{"compound": "CaY2Cu3Si3", "space_group": "P-6m2", "system": "(0001) surface", "method": "learned potential, on a structure that it relaxed and DFT didn't", "ΔE_O* (MLFF energy and relaxation, not DFT-relaxed) [eV]": -1.63}
{"compound": "RhSn", "space_group": "Pnma", "system": "(011) surface", "method": "learned potential, on a structure that it relaxed and DFT didn't", "ΔE_O* (MLFF energy and relaxation, not DFT-relaxed) [eV]": 1.56}